Simulation summary

4H-carborundum, vanadium dopant on a Si site neighboring a B dopant on a C site, 4H polytype, charge -1, spin 1/2, on the quasi-cubic site of C and the quasi-cubic site of Si, about Cs symmetry, nucleus: Si with 4 C at 1.86 to 1.89 Å, 3.11 Å from the atom with the most spin, mean of 2 alike by r2SCAN on HSE06 geometries (remark: a mean over unlike nuclei or directions; sensitive to the k-mesh; the isotropic part lacks core polarization) => isotropic ²⁹Si hyperfine coupling a -39.9 MHz, axial ²⁹Si hyperfine coupling b (A∥ = a + 2b) -1.64 MHz
NbSi2 [P6222], dissolved Be, rich limits set by the pure elements or spontaneous vacancies, ignoring other compounds by r2SCAN (remark: this method missed its lab check) => equilibrium activation energy of diffusion by Si vacancies, from its most stable site (Nb-rich) 2.58 eV, equilibrium activation energy of diffusion by Si vacancies, from its most stable site (Si-rich) 3.38 eV
iridium monosilicide [Pnma, #62], MnP-type, b < a < c, uniaxial tension along [010], all other stress components relaxed by r2SCAN => volume change (at 15% tensile strain) 4.1 %
Si diffusion along the Σ7 (321)[-111] symmetric tilt grain boundary in fcc Rh by RPBE (remark: the same calculation in r2SCAN missed its lab check; may depend on the cell's width) => migration barrier of the Si interstitial or interstitialcy (along [-111]) 1.89 eV
amorphous Al3O3N, reaction Al-O + HBr → Al-Br + H-O of one molecule with one Al-O bond, at one 1.84 Å bond picked as typical, with the attacked Al bonded to 4 O and 1 N, and the leaving O to 3 Al at angles of 95° and 122° to the bond by transition-state theory on r2SCAN+rVV10 (remark: not checked against measurements; a learned potential made the glass; other bonds change too; the attacked bond doesn't fully break; no tunnelling or back reaction) => log10 of the prefactor in s⁻¹ (including the zero-point term, 25 °C) 13.9, log10 of the prefactor in s⁻¹ (including the zero-point term, 400 °C) 13.4, log10 of the prefactor in s⁻¹ (including the zero-point term, 900 °C) 13.3
gaseous VBr4, name: vanadium tetrabromide by G0W0@ωB97X-D3(BJ)//ωB97X-D3(BJ) (remark: not checked against measurements) => binding energy of occupied level 7 (counted from the highest, with levels of like energy grouped) 12.4 eV, binding energy of occupied level 8 (counted from the highest, with levels of like energy grouped) 12.5 eV, binding energy of occupied level 9 (counted from the highest, with levels of like energy grouped) 12.5 eV, binding energy of occupied level 10 (counted from the highest, with levels of like energy grouped) 12.6 eV, binding energy of occupied level 11 (counted from the highest, with levels of like energy grouped) 13.3 eV, binding energy of occupied level 12 (counted from the highest, with levels of like energy grouped) 24.2 eV
cobalt metal [Fm-3m, #225], solute element Al at the (111)-oriented free surface, Al adatom in a terrace hcp hollow of the unreconstructed stepped (332) surface, 11.3 Å terraces separated by close-packed B steps with triangular microfacets, one adatom per 7.3 Å of step by PBEsol (remark: not checked against measurements; on a coarse k-mesh) => energy above its best site as an adatom on the terrace 0.00 eV
aqueous Si(SiH<sub>3</sub>)<sub>3</sub>–Br + H<sub>3</sub>O⁺ acid hydrolysis reaction (Si–Br cleavage, cluster model of Si following a halogen etch), microsolvated by 2 extra waters, 1 mol/L etchant, associative route by ωB97M-V/C-PCM//B3LYP-D4 (remark: this method missed its lab check; in ωB97M-V/SMD it lies below a neighboring minimum, so is no barrier from that side; probably too high, as the hydronium must stay beside the bond) => Gibbs energy of the first transition state relative to the separated reactants (Si-O forms, 25 °C) 65.0 kJ/mol
the gas-phase protolysis Ga(C2H5)3 + CH3SH → Ga(C2H5)2(CH3S) + C2H6 by ωB97X-D3(BJ) => Ga-S distance (new bond in the first product) 2.20 Å, Ga-S Mayer bond order (new bond in the first product) 1.16, Hirshfeld charge on the Ga in the first product 0.45 e, H-C distance (new bond in the second product) 1.10 Å, H-C Mayer bond order (new bond in the second product) 0.98
the gas-phase protolysis Sc(NH2)2Br + NH3 → Sc(NH2)3 + HBr by PW6B95-D3(BJ)//ωB97X-D3(BJ) (remark: the same calculation in ωB97M-V missed its lab check on transition metals' reaction enthalpies) => reaction enthalpy at 298 K 128.0 kJ/mol
bare Ir(111), ordered monolayer of the thiol C11H24S (R-SH → RS* + ½ H2, R = undecyl), 4.49 molecules per nm², 2 per cell by optB88-vdW on rev-vdW-DF2 geometries (remark: not checked against measurements; a thicker slab probably binds a little more strongly) => reaction energy per molecule (from the uncoated surface and the gas, negative if favourable) -2.87 eV
adsorbate-free Cu(100) surface, ordered monolayer of the alkyne C12H5F17 (R-C≡CH → RCC* + ½ H2, R = 1H,1H,2H,2H-perfluorodecyl), surface density 2.25 molecules per nm², 1 in each cell by rev-vdW-DF2 (remark: this kind of calculation missed its lab check) => monolayer thickness (from the uncoated surface's top atom to the molecules', not counting H) 9.8 Å
Hf on Pd's site in amorphous Pd80Si20, mean over sites by r2SCAN (remark: not checked against measurements; a learned potential made the glass; some hops differ from the host atom's; sites were chosen for an easy hop of the host's atom) => binding energy to a neighbouring Pd vacancy (positive if they attract) -0.01 eV
Ru [P63/mmc], adsorbed atomic P on the (0001) surface, unreconstructed, with the B step (close-packed, with a triangular microfacet), on the vicinal (01-19) surface with terraces 10.5 Å wide on average, between A and B steps in turn, one P per 8.1 Å of step, with P at the step, in an fcc hollow, bonded to 2 Ru of the step's edge and 1 Ru of the terrace by PBEsol => height above the unrelaxed step edge 1.68 Å, offset from the unrelaxed step edge towards the lower terrace -0.77 Å, shortest P-Ru distance 2.32 Å
α-cristobalite SiO2(101) with 4.9 single silanols per nm², band of the C-C stretch of CH bonded to two C and Hf (the lower in wavenumber of 2 such; one mode per cell) at the reacting site after the step O-Hf(C5H5)(NMe2)(OH)* + H2O → O-Hf(C5H5)(OH)2* + HNMe2 (earlier: HfCp(NMe2)3 binds at O-H and loses NMe2 as HNMe2, then H2O replaces the grafted group's NMe2 with OH, releasing HNMe2), 1.6 nm² cell by rev-vdW-DF2 (remark: such values missed their lab check in r2SCAN+rVV10; the product may have lower forms) => harmonic wavenumber 1121 cm-1
m-hafnium dioxide, oxygen divacancy, 4-fold Hf-coordinated O site (mean distance 2.20 Å) and 3-fold Hf-coordinated O site (mean distance 2.08 Å), total magnetic moment 0 μB for q = +2 and 1 μB for q = +1, metastable configuration for q = +2 by r2SCAN (remark: the pair isn't bound at some charges; from an extrapolated curve; such barriers missed their lab check, and real ones can be far lower) => classical capture barrier from the configuration-coordinate curves (electron capture at charge +2) 0.34 eV
β-Si3N4(0001) with 6.0 NH2 and 6.0 NH per nm², reaction N-HfCl3* + N2H4 → N-HfCl2(NHNH2)* + HCl (co-reactant's ligand exchange; following N-H* + HfCl4 → N-HfCl3* + HCl; the grafted Hf is bonded to one N and three NH2 of the surface), 1.50 nm² cell by transition-state theory on rev-vdW-DF2//r2SCAN+rVV10 (remark: r2SCAN+rVV10 missed its lab check on barriers; a higher saddle may lie on the way; the products lie above the transition state; this method's largest rise lies between other states) => log10 of the rate constant of crossing the barrier in s⁻¹ (from an intermediate, 100 °C) -0.4, log10 of the rate constant of crossing the barrier in s⁻¹ (from an intermediate, 200 °C) 2.4
N_O near the a-Al<sub>2</sub>O<sub>3</sub>/a-InGaZn<sub>4</sub>O<sub>7</sub> interface, 6.4 Å into the amorphous InGaZn4O7 from interface 1, at a site bonded to 1 Ga + 1 In + 2 Zn, Fermi level at the VBM of amorphous InGaZn4O7, against N2 molecules and O2 molecules by HISS (remark: one site in one model; not checked against measurements) => formation energy (charge 0) 4.78 eV, formation energy (charge -1) 6.19 eV
zinc blende GaN with P on 4.17% of the anion sites, Ga<sub>48</sub>P<sub>2</sub>N<sub>46</sub> supercell, zero stress by HSE06 on r2SCAN+rVV10 geometries (remark: not checked against measurements) => energy relative to the wurtzite phase 18.0 meV per formula unit
OH-terminated amorphous InGaZnO<sub>4</sub> (6.9 OH nm⁻²), band of the rock of SiH2 bonded to N and O (one mode per cell) at the reacting site before the step O-H* + O-SiH2(NEt2)* → (O)2SiH2* + HNEt2 (earlier: SiH2(NEt2)2 binds at O-H and loses NEt2 as HNEt2), slab model with a cell area of 1.2 nm² by rev-vdW-DF2 (remark: such values missed their lab check in r2SCAN+rVV10; one small patch, and a learned potential made the glass) => harmonic wavenumber 681 cm-1
S replacing Al at the θ-CuAl<sub>2</sub>(001)/WC-type TaN(0001) coincidence interface (Al-terminated CuAl<sub>2</sub>, Ta-terminated TaN), one solute atom per 1.08 nm², with TaN strained 0.1% and -3.7% to fit a 3:15 surface-cell match at 15° rotation by RPBE (remark: not checked against measurements; an idealized interface, with no sites tried inside the TaN) => segregation energy from a substitutional site in bulk CuAl2 (negative if bound) (most stable site) -0.81 eV
a shorted capacitor of wurtzite Al0.67Sc0.33N (0001) between Ru(0001) electrodes, 8 cation planes thick, ordered alloy with zigzag chains of the rarer cation, hcp Ru strained to fit the film, abrupt single-domain model, with 1 N added for each outermost cation at its top interface, polarized away from the top interface by r2SCAN+rVV10 (remark: not checked against measurements; includes any change in the interface's reconstruction) => energy change from the stoichiometric interface (relative to N2 at 0 K, uncorrected) 0.54 eV per N added
α-aluminium oxide, N dopant on an O site neighboring a Cl dopant on an O site, charge +1, spin 1/2, about C1 symmetry, nucleus: Al with 5 O at 1.85 to 2.00 Å and 1 N at 1.91 Å, 1.91 Å from the atom with the most spin by DD-PBE0 on HSE06 geometries => quadrupole coupling eQVzz/h of ²⁷Al -5.53 MHz, net spin on the atom (in its Voronoi cell) 0.003 electrons
reaction SiN(C(CH3)(NCH3))(CH3)* → Me-amd* + Si* on Co/Si-terminated CoSi2(110), Me-amd: N,N'-dimethylacetamidinate by harmonic transition-state theory on optB88-vdW//rev-vdW-DF2 (remark: the same calculation in rev-vdW-DF2 missed its lab check on barriers) => log10 of the forward rate constant in s⁻¹ (200 °C) 6.0, log10 of the forward rate constant in s⁻¹ (300 °C) 7.0, log10 of the forward rate constant in s⁻¹ (400 °C) 7.8, log10 of the backward rate constant in s⁻¹ (300 °C, per site at unit coverages) 7.7
gaseous AlCl(NH2), name: amidochloroaluminium by binary-encounter-Bethe (BEB) theory on G0W0 levels//ωB97X-D3(BJ) (remark: not checked against measurements) => total electron-impact ionization cross section at 10 eV 0.203 Å², total electron-impact ionization cross section at 12 eV 0.673 Å², total electron-impact ionization cross section at 15 eV 2.07 Å², total electron-impact ionization cross section at 20 eV 4.38 Å², total electron-impact ionization cross section at 30 eV 7.25 Å², total electron-impact ionization cross section at 50 eV 9.28 Å²
extra O atom at an interstitial site near the amorphous HfO<sub>2</sub>/amorphous InGaZnO<sub>4</sub> interface, 0.8 Å into the amorphous InGaZnO4 from interface 2, bonded to 1 Hf + 1 In + 1 O at charge +1, bonded to 1 Ga + 2 Hf at charge -2 by TASK (remark: one site in one model; the glass itself may hold the carrier; includes a wider rearrangement of the stack; not converged with the cell's size; the same calculation in HSE06 missed its lab check) => transition level above valence band of amorphous InGaZnO4 (0/-2) 1.84 eV
amorphous In-Ga-Zn oxide (In:Ga:Zn = 2:1:2), O atom (bonded to 1 In, 1 Ga and 1 Zn; 3.12 Å from the defect) at interstitial H (charge -1; as a hydroxyl; nearest metals Zn at 2.5 Å, In at 2.8 Å, In at 3.0 Å, In at 3.1 Å and Zn at 3.2 Å) by r2SCAN (remark: not checked against measurements; a learned potential made the glass; metals trap two of the electrons, and in HSE06 such forms are almost never as stable as charge +1; without the cell's charged background, about 0.2 eV higher per unit of positive charge; with the core hole its sign may differ) => initial-state O 1s binding-energy shift (relative to its element's mean in the defect-free film) -0.42 eV, initial-state O 1s binding-energy shift (relative to the same atom without the defect) 0.12 eV
gas-phase reaction Ru(Me-amd)3 → Ru(Me-amd)2 + Me-amd, Me-amd: N,N'-dimethylacetamidinato by a collision-limit estimate on r2SCAN-D4//PBE0-D3(BJ) (remark: not checked against measurements) => log10 of an upper bound on the high-pressure rate constant in s⁻¹ (200 °C) -8.9, log10 of an upper bound on the high-pressure rate constant in s⁻¹ (300 °C) -3.6, log10 of an upper bound on the high-pressure rate constant in s⁻¹ (400 °C) 0.2
gaseous iodomethane (CH3I), I atom (bonded to C), molecule in vacuo by all-electron r2SCAN ΔSCF on r2SCAN+rVV10 geometries => core-level I 3d5/2 binding-energy shift (relative to I bonded to H in gaseous HI) -0.85 eV
wurtzite AlN [P63mc], Fe on Al's site, charge -1, spin 2, about Cs symmetry, nucleus: Al with 4 N at 1.84 to 1.91 Å, 3.13 Å from the atom with the most spin, mean of 2 alike by HSE06 => quadrupole coupling eQVzz/h of ²⁷Al -4.67 MHz, field-gradient asymmetry η 0.40, net spin on the atom (in its Voronoi cell) 0.007 electrons, net s spin on the atom (in its PAW sphere) 0.001 electrons, net p spin on the atom (in its PAW sphere) 0.001 electrons, net d spin on the atom (in its PAW sphere) 0.002 electrons
α-AlF<sub>3</sub>(01-12) at its sixfold-coordinated site, ligand transfer F* + Zn(CH3)2 → CH3* + ZnF(CH3), which hands CH3 to a top Al atom (originally bonded to 6 F), in-plane supercell area: 1.92 nm2 by RPBE//r2SCAN+rVV10 (remark: r2SCAN+rVV10 missed its lab check on barriers; a higher saddle may lie on the way; a lower path may exist; a more strongly bound state lies off this path; the barrier may be largely the molecule's release from another site; the saddle may be that of another motion) => overall barrier (largest rise from any state to a later one, desorption included) 2.00 eV
wurtzite GaN [P63mc], interstitial Rh, charge +1, spin 1, about C3v symmetry, nucleus: Rh with 6 N at 2.22 to 2.43 Å and 6 Ga at 2.29 to 2.61 Å, part of the defect and with the most spin by HSE06 => net spin on the atom (in its Voronoi cell) 1.407 electrons, net s spin on the atom (in its PAW sphere) 0.001 electrons, net p spin on the atom (in its PAW sphere) 0.001 electrons, net d spin on the atom (in its PAW sphere) 1.389 electrons